Calculated properties

DFT-r2SCAN gives tetragonal La5YMg4 [P4/mmm] a formation energy per atom of -0.08 eV per atom.

r2SCAN+rVV10 predicts that tetragonal YInBi [I4/mmm] has a formation energy per atom of -0.64 eV per atom.

DFT-r2SCAN predicts that monoclinic Ba3MgGa2 [P21/c] has a formation energy per atom of -0.27 eV per atom.

DFT-r2SCAN predicts that monoclinic Cs2(OH)F [P21/m] has a formation energy per atom of -1.95 eV per atom.

DFT-r2SCAN predicts that Tl2CeF6 [Immm] has a formation energy per atom of -3.11 eV per atom.

r2SCAN+rVV10 gives monoclinic VSI [P21/m] a formation energy per atom of -0.97 eV per atom.

DFT-r2SCAN gives Ca3Pd7Au2 [R-3m] a formation energy per atom of -0.62 eV per atom.

r2SCAN+rVV10 predicts that RbK2Na3Br6 [C2/m] has a formation energy per atom of -1.87 eV per atom.

DFT-r2SCAN predicts that Nb12O29(SeO4) [C2] has a formation energy per atom of -2.70 eV per atom.

DFT-r2SCAN predicts that orthorhombic Pd3CuGa [Cmcm] has a formation energy per atom of -0.45 eV per atom.

r2SCAN+rVV10 predicts that orthorhombic Ca2CdAsP [Cmc21] has a formation energy per atom of -1.11 eV per atom.

DFT-r2SCAN gives Y6AsP3Se2 [C2/m] a formation energy per atom of -2.00 eV per atom.

DFT-r2SCAN predicts that rhombohedral Cu2Cd3P10 [R3m] has a formation energy per atom of -0.19 eV per atom.

r2SCAN+rVV10 predicts that cubic RaPb3Cl8 [Pm-3m] has a formation energy per atom of -1.80 eV per atom.

DFT-r2SCAN gives rhombohedral Ca3Pt2 [R-3] a formation energy per atom of -0.91 eV per atom.

DFT-r2SCAN gives Na(N2H4)2(BH4) [Cc] a formation energy per atom of -0.19 eV per atom.

DFT-r2SCAN gives orthorhombic Ca3Ga2Ge2 [Immm] a formation energy per atom of -0.71 eV per atom.

DFT-r2SCAN gives LaNi2Si2N [I4/mmm] a formation energy per atom of -0.97 eV per atom.

r2SCAN+rVV10 predicts that trigonal TlInSnCl6 [P312] has a formation energy per atom of -1.29 eV per atom.

r2SCAN+rVV10 predicts that triclinic C20H8F12N2O8Ru2 [P-1] has a formation energy per atom of -0.82 eV per atom.

DFT-r2SCAN predicts that orthorhombic Cr2ZrO8 [Pmn21] has a formation energy per atom of -2.27 eV per atom.

DFT-r2SCAN gives triclinic Au2F5 [P-1] a formation energy per atom of -1.09 eV per atom.

DFT-r2SCAN gives tetragonal La2YAlO [P4/mmm] a formation energy per atom of -1.44 eV per atom.

DFT-r2SCAN predicts that cubic MgCoH3 [Pm-3m] has a formation energy per atom of -0.21 eV per atom.